Simulation summary

the RPA on the volume (on PBEsol's orbitals) run on HgBeSiS4 (space group I-4, No. 82) finished: V_0 (RPA) = 19.90 Å³ per atom
r2SCAN run on NaEuAu3P2 (space group R-3m) finished: calculated density = 8.01 g cm⁻³, E_coh = 3.48 eV/atom, total DOS at the Fermi energy = 0.16 per eV per atom